1. orthorhombic In$_4$BP$_4$As (space group No. 44): LDA Θ$_D$ (elastic) 294.1 K
2. FeMo2 (space group P-3m1), P-3m1 order with 50% unlike pairs: PBE density of states within about 0.4 eV of the Fermi energy 0.780 states/eV per atom, degree of spin polarisation around E$_F$ 14.24 %, largest atomic spin magnetic moment 2.357 μ_B
3. cubic NaTaO3 (space group Pm-3m): WC (remark: doubtful) electron band mass 0.39 m_0
4. Li4Cr3FeO8 (space group C2): PBE+U magnetic moment 0.12 μ_B/atom